First-principles data

Pt<sub>3</sub>NiTa<sub>6</sub> (Amm2), (100) biaxial strain, ε<sub>∥</sub> = +1.5%, ε<sub>⊥</sub> = 0 | PET-OMat-S (machine-learned potential) | total energy per atom referenced to zero strain: 11.05 meV per atom | average in-plane stress (tensile positive): 6.751 GPa
TiSi<sub>2</sub>C<sub>3</sub> (P6<sub>3</sub>mc), ε = +3% along [0001], all other strain components zero | PBEsol | total energy per atom referenced to zero strain: 12.53 meV per atom | uniaxial stress (tension positive): 11.82 GPa
NbGaBa<sub>2</sub>O<sub>6</sub> (Fm-3m), (111) biaxial strain, ε<sub>∥</sub> = +3%, ε<sub>⊥</sub> = 0 | PBEsol | total energy per atom referenced to zero strain: 27.18 meV per atom | average in-plane stress (tensile positive): 10.45 GPa
Sn<sub>2</sub>Pb<sub>3</sub>S<sub>4</sub>Se (R3m), (0001) in-plane biaxial strain of -1.6% | LDA | total energy per atom referenced to zero strain: 3.593 meV per atom | average in-plane stress (tensile positive): -1.442 GPa
Li<sub>10</sub>N<sub>3</sub>Br (P-6m2), (0001) in-plane biaxial strain of +1% | PBEsol+D3(BJ) | total energy per atom referenced to zero strain: 0.822 meV per atom | average in-plane stress (tensile positive): 1.260 GPa
YSc2In2N5 (R-3m), -2.25% biaxial strain in the (0001) plane, other dimensions held | PET-OMAD-S+D3(BJ) (machine-learned potential) | total energy per atom referenced to zero strain: 19.22 meV per atom | average in-plane stress (tensile positive): -11.98 GPa
zirconium triselenide (ZrSe<sub>3</sub>) (P2<sub>1</sub>/m), (001) in-plane biaxial strain of +1.5% | GFN1-xTB (tight binding) | total energy per atom referenced to zero strain: 3.448 meV per atom | average in-plane stress (tensile positive): 1.701 GPa
GaAl3N4 (R-3m), +1.5% uniaxial strain along [1-100] | PBEsol | total energy per atom referenced to zero strain: 2.841 meV per atom | uniaxial stress (tension positive): 7.105 GPa
tetragonal perovskite lead(II) titanate, (100) biaxial strain, ε<sub>∥</sub> = +3%, ε<sub>⊥</sub> = 0 | LDA | total energy per atom referenced to zero strain: 18.62 meV per atom | average in-plane stress (tensile positive): 7.392 GPa
ZnBeS<sub>2</sub> (P-4m2), (001) in-plane biaxial strain of +3% | WC | total energy per atom referenced to zero strain: 10.55 meV per atom | average in-plane stress (tensile positive): 3.368 GPa
BeZn3Te4 (P-4m2), +2.4% biaxial strain in the (100) plane, other dimensions held | OFR2 | total energy per atom referenced to zero strain: 10.99 meV per atom | average in-plane stress (tensile positive): 2.833 GPa
titanium orthosilicate (TiSiO<sub>4</sub>) (I-4), (001) in-plane biaxial strain of +1% | rigid-ion Morse (force field) | total energy per atom referenced to zero strain: 1.092 meV per atom | average in-plane stress (tensile positive): 0.871 GPa